{"formula": "ordered Hf0.5Zr0.5AsS", "sg": "Imm2", "case": "(100) surface plane, film thickness 5.3 Å", "xc": "optB88-vdW", "remark": "doubtful: it includes the strain energy of another functional's geometry", "surface energy [J/m2]": 1.38}
{"formula": "ScIn2N3", "sg": "Immm", "case": "(010) surface plane, film thickness 11.6 Å", "xc": "r²SCAN", "surface energy [J/m2]": 1.02}
{"formula": "AuGaS2", "sg": "Cc", "case": "(010) surface plane, film thickness 16.8 Å", "xc": "r²SCAN", "surface energy [J/m2]": 0.35}
{"formula": "La4Zn2O", "sg": "I4/mmm", "case": "(001) surface plane, film thickness 7.3 Å", "xc": "MACE-MPA-0 (machine-learned potential)", "surface energy [J/m2]": 0.63}
{"formula": "Y6As5Bi", "sg": "C2/m", "case": "(010) surface plane, film thickness 6.2 Å", "xc": "r²SCAN", "surface energy [J/m2]": 1.62}
{"formula": "ordered K0.5Na0.5C", "sg": "Pnma", "case": "(010) surface plane, film thickness 13.6 Å", "xc": "LDA", "remark": "doubtful: it includes the strain energy of another functional's geometry", "surface energy [J/m2]": 0.48}
{"formula": "NiV2S4", "sg": "C2/m", "case": "(001) surface plane, film thickness 15.6 Å", "xc": "MACE-MPA-0 (machine-learned potential)", "surface energy [J/m2]": 1.31}
{"formula": "Sc4TiSb5", "sg": "I4/mmm", "case": "(100) surface plane, film thickness 8.1 Å", "xc": "vdW-DF2", "remark": "doubtful: it includes the strain energy of another functional's geometry", "surface energy [J/m2]": 0.83}
{"formula": "SrCa2Ga2", "sg": "I4/mmm", "case": "(100) surface plane, film thickness 14.5 Å", "xc": "PET-MAD-S 1.6 (machine-learned potential)", "surface energy [J/m2]": 0.60}
{"formula": "CsPbAs", "sg": "R3m", "case": "(010) surface plane, film thickness 10.9 Å", "xc": "r2SCAN+rVV10", "surface energy [J/m2]": 0.43}
{"formula": "MnAgZn", "sg": "P4/nmm", "case": "(100) surface plane, film thickness 6.9 Å", "xc": "GGA-PBEsol", "remark": "doubtful", "surface energy [J/m2]": 1.75}
{"formula": "IrCo2NiGa4", "sg": "R-3m", "case": "(10-10) surface plane, film thickness 3.6 Å", "xc": "HSE", "remark": "doubtful: it includes the strain energy of another functional's geometry", "surface energy [J/m2]": 1.45}
{"formula": "HfNbAu", "sg": "P4/nmm", "case": "(100) surface plane, film thickness 5.1 Å", "xc": "SevenNet-0 (machine-learned potential)", "surface energy [J/m2]": 1.89}
{"formula": "Pd4Au3", "sg": "Immm", "case": "(010) surface plane, film thickness 9.9 Å", "xc": "EAM (force field)", "surface energy [J/m2]": 1.37}
{"formula": "ordered K0.5Li0.5CuCl2", "sg": "I222", "case": "(001) surface plane, film thickness 12.0 Å", "xc": "r²SCAN", "surface energy [J/m2]": 0.13}
{"formula": "Cu5Sb", "sg": "C2/m", "case": "(010) surface plane, film thickness 3.7 Å", "xc": "HSE", "remark": "doubtful: it includes the strain energy of another functional's geometry", "surface energy [J/m2]": 1.00}
{"formula": "LaIr4Ge6", "sg": "I-42m", "case": "(001) surface plane, film thickness 8.9 Å", "xc": "HSE", "remark": "doubtful: it includes the strain energy of another functional's geometry", "surface energy [J/m2]": 1.29}
{"formula": "Mo3InS3", "sg": "P63/m", "case": "(0001) surface plane, film thickness 4.4 Å", "xc": "GGA-PBEsol", "surface energy [J/m2]": 0.99}
{"formula": "Sr2Ag2Ga", "sg": "C2/c", "case": "(100) surface, 10.0 Å film", "xc": "HSE", "remark": "doubtful: it includes the strain energy of another functional's geometry", "surface energy [J/m2]": 0.53}
{"formula": "Rh2CuAl8", "sg": "C2/m", "case": "(010) surface plane, film thickness 6.8 Å", "xc": "AM05", "surface energy [J/m2]": 1.41}
{"formula": "ordered TaW0.5Mo0.5P2", "sg": "P-6m2", "case": "(11-20) surface plane, film thickness 8.1 Å", "xc": "HISS", "remark": "doubtful: it includes the strain energy of another functional's geometry", "surface energy [J/m2]": 2.81}
{"formula": "Pt3Ni4", "sg": "R-3m", "case": "(11-20) surface plane, film thickness 4.0 Å", "xc": "PET-OMat-S (machine-learned potential)", "surface energy [J/m2]": 2.03}
{"formula": "W2Mo13", "sg": "P-1", "case": "(110) surface, 8.4 Å film", "xc": "EAM (force field)", "remark": "doubtful: a label or description may not fit the structure that was computed", "surface energy [J/m2]": 2.55}
{"formula": "SrRu2O6", "sg": "P-31m", "case": "(11-20) surface plane, film thickness 5.2 Å", "xc": "PET-MAD-S 1.6 (machine-learned potential)", "surface energy [J/m2]": 0.84}
{"formula": "TaW2MoN4", "sg": "P-6m2", "case": "(11-20) surface plane, film thickness 7.1 Å", "xc": "PET-OMat-S (machine-learned potential)", "surface energy [J/m2]": 2.15}
{"formula": "PdSbF6", "sg": "Fm-3m", "case": "(001) surface plane, film thickness 12.5 Å", "xc": "GGA-PBEsol", "surface energy [J/m2]": 0.15}
{"formula": "BaCuPS4", "sg": "I-4", "case": "(100) surface, 13.5 Å film", "xc": "PET-OMat-S (machine-learned potential)", "surface energy [J/m2]": 0.11}
{"formula": "MoCS", "sg": "Cmc21", "case": "(010) surface plane, film thickness 20.2 Å", "xc": "r2SCAN-L", "remark": "doubtful: it includes the strain energy of another functional's geometry", "surface energy [J/m2]": 0.74}
{"formula": "LiUN2", "sg": "I41/amd", "case": "(001) surface plane, film thickness 16.5 Å", "xc": "PBEsol+D3(BJ)", "remark": "doubtful: it includes the strain energy of another functional's geometry", "surface energy [J/m2]": 1.39}
{"formula": "Hf2VC3", "sg": "I4/mmm", "case": "(110) surface plane, film thickness 9.0 Å", "xc": "r2SCAN+SOC", "remark": "doubtful: it includes the strain energy of another functional's geometry", "surface energy [J/m2]": 1.40}
{"formula": "Fe2CoNi2", "sg": "R-3m", "case": "(10-11) surface, 6.4 Å film", "xc": "r2SCAN+rVV10", "remark": "doubtful: it includes the strain energy of another functional's geometry", "surface energy [J/m2]": 2.75}
{"formula": "TiCo2Ge", "sg": "Fm-3m", "case": "(110) surface plane, film thickness 4.1 Å", "xc": "r²SCAN", "remark": "doubtful", "surface energy [J/m2]": 2.11}